| compound | symmetry | method | Fermi-level density of states [per eV per atom] |
|---|---|---|---|
| BaPtAl | Pnma, orthorhombic | r2SCAN meta-GGA | 0.61 |
| Y5RhPt2 | Pbam, orthorhombic | r2SCAN meta-GGA | 0.74 |
| ScHf3S6 | C2/m | r2SCAN meta-GGA | 0.47 |
| Ca3Pt3Si | C2/m | r2SCAN meta-GGA | 0.38 |
| TiPd5Al4 | P4/mmm, tetragonal | r2SCAN meta-GGA | 0.45 |
| Ba2HoReO6 | Fm-3m | r2SCAN meta-GGA | 0.41 |
| TiPd4Al5 | P4/mmm | r2SCAN meta-GGA | 0.34 |
| Pd3Ga | I4/mcm, tetragonal | r2SCAN meta-GGA | 0.50 |
| Th2RuSe | R-3m, rhombohedral | r²SCAN+rVV10 | 0.27 |
| Sc4NCl6 | Pbam, orthorhombic | r2SCAN meta-GGA | 0.39 |
| HfNb3Co8 | R3m, rhombohedral | r2SCAN meta-GGA | 0.70 |
| Cr6O11 | P-1, triclinic | r²SCAN+U | 0.28 |